Calculated properties

compound & case & method & remark & adsorption energy for molecular (undissociated) adsorption, negative if favorable [eV] \\
\hline
a-SiO2 with a surface OH coverage of 4.1 per nm² & Mo(C6H6)2 adsorbed on a full inhibitor layer of (dimethylamino)trimethylsilane (bound by SiMe3(NMe2) + H* → SiC3H9* + C2H7N; 2.8 per nm²), less one molecule per cell,, 1.45 nm² cell & rev-vdW-DF2//r2SCAN+rVV10 & not checked against measurements; a structure isn't fully relaxed; one patch of a glass that a learned potential made; the slab has a lower form & -0.64 \\